Calculated properties

isolated system of one neutral bromine atom and one neutral barium atom, lowest unrestricted SCF solution located by scalar-relativistic PBE0 (remark: unlike r2SCAN's) => net number of unpaired electrons at 1.4 Å 1
Rh(C2H4)2Cp adsorbed on Rh(111) precovered with 5.7 NH per nm², surface cell area 1.57 nm² by rev-vdW-DF2 (remark: this method missed its lab check on clean surfaces) => formation energy (against Rh(C2H4)2Cp(g)) -0.86 eV